DFT results

Ba2TiVS6 [P-3m1], -1% (0001) biaxial strain
functional: GGA-PBE
(0001) out-of-plane strain: 0.360 %

Li2ZrTeO6 [R3], -0.8% (0001) biaxial strain
functional: GGA-PBE
(0001) out-of-plane strain: 0.576 %